Simulation summary

Within r2SCAN+SOC, TiIrRhAl (I-4m2) (on the lattice of TiIrRhGa) is found to have a D(E) averaged from about 0.2 eV below to about 0.2 eV above EF of 0.252 states/eV per atom and a ⟨vF⟩ of 6.755 10⁵ m/s.
Within hybrid DFT (HSE06), BiFeTe (P2_1/c) is found to have a cell volume per atom of 21.3 Å^3/atom.
BeSe (P63/mmc) (at 8 GPa) was studied in DFT-LDA, where its calculated band-gap energy equals 0.43 eV. Experimentally, BeSe (adamantine, F-43m) at ambient pressure has a band gap of 4.3 eV (300 K).
Within SevenNet-0 (machine-learned potential), Ni2NbZrGe2 (Pmn2_1) (remark: without LO-TO splitting) is found to have a maximum zone-center phonon frequency (no LO-TO splitting) of 244 cm^-1.
LiBrF6 (R-3m) was studied in DFT (r2SCAN), where its orientationally averaged effective hole mass (harmonic average) equals 3.726 m0.
Within r2SCAN+D3(BJ)-ATM, orthorhombic SnSrO3 (Pnma) (+5.4% shear deformation between [001] and [010]) is found to have an orientationally averaged effective hole mass (harmonic average) of 1.788 m0, an E_strain of 10.77 meV per atom and a τ of 4.835 GPa.
Within EAM (force field), NiAlMo8Ti2 (P-1) is found to have a lowest optical phonon frequency at Γ (imaginary shown as negative) of 130.5 cm^-1.
Within SevenNet-l3i5 (machine-learned potential), La4SiGe3 (Cm) is found to have an E_form of -0.82 eV atom⁻¹.
ZnN6 (C2) was studied in PET-MAD-S 1.6+D3(BJ) (machine-learned potential) (remark: without LO-TO splitting), where its maximum zone-center phonon frequency (no LO-TO splitting) equals 2214 cm^-1.
Within DFT (PBEsol), Au3Ag2MgBa (C2) is found to have a bulk modulus of 81 GPa.
PbO (P63mc) was studied in r2SCAN+rVV10, where its ρ_calc equals 9.610 g/cm3, its average nearest-neighbour interatomic distance equals 2.318 Å, its cell parameter a equals 3.820 Å, its length of lattice vector c equals 12.21 Å and its mean O-site bond distance (CN = 3) equals 2.318 Å. In the lab, PbO (phase not stated) shows a density of 9.13 g/cm³.
Within r2SCAN+D3(BJ), C7H13ClN2O5 (P2_1/c) (+2.4% shear deformation between [001] and [010]) is found to have a calculated band-gap energy of 4.73 eV.